r²SCAN+U predicts that FeMgCa$_{2}$O$_{6}$ (space group #12) (remark: has imaginary modes; may be too low, without LO-TO splitting) has a frequency of the highest phonon mode of 734 cm^-1.

HSE06+SOC predicts that scandium(III) telluride (Sc$_{2}$Te$_{3}$) (space group #148) has a 300 K conductivity-to-relaxation-time ratio (undoped) of 8.6e-05 ×10¹⁸ per Ω m s, a 600 K conductivity-to-relaxation-time ratio (undoped) of 0.050 ×10¹⁸ per Ω m s and a 900 K conductivity-to-relaxation-time ratio (undoped) of 0.50 ×10¹⁸ per Ω m s.

r²SCAN+U predicts that CrSrF$_{4}$ (space group #140) (temp. 300 K) has an a-axis lattice thermal conductivity of a single 100 nm grain of 2.7 W/m-K, a κ$_{L}$ ∥ b (within one 100 nm grain) of 2.7 W/m-K and an intragranular κ$_{lat}$ along the c axis (grain size 100 nm) of 3.0 W/m-K.

r²SCAN predicts that Y$_{4}$Na$_{5}$Si$_{4}$O$_{16}$F (space group #82) has an average volume per atom of 12.0 Å³/atom.

r²SCAN gives MgNi2Sn (space group Fm-3m) a plasma frequency of 6.5 eV, an RMS Fermi speed of 0.70 ×10⁶ m/s, a logarithmic average phonon frequency ω$_{log}$ of 13 meV, a λ-weighted rms phonon frequency √⟨ω²⟩ of 16 meV, an EPC constant λ × second moment of the phonon energy ⟨ω²⟩ of 80 meV² and a phonon energy at which the cumulative electron-phonon coupling λ(ω) reaches half its total of 13 meV.

r²SCAN predicts that YGeF$_{7}$ (space group #14) has a frequency of the highest polar LO mode of 696 cm^-1.

r²SCAN gives lanthanum dititanate (La$_{2}$Ti$_{2}$O$_{7}$) (space group #12) (temp. 300 K) a lattice contribution to the thermal conductivity parallel to a of 5.2 W/m-K, a b-axis lattice thermal conductivity of 2.7 W/m-K and a lattice thermal conductivity along the c axis of 3.5 W/m-K.

r²SCAN gives erbium oxyselenide (Er$_{2}$O$_{2}$Se) (space group #164) (temp. 600 K) a median free path ℓ of the phonons that carry heat of 20 nm, a v$_{median}$ of heat-carrying phonons of 2.3 km/s and a median relaxation time of heat-carrying phonons of 8.9 ps.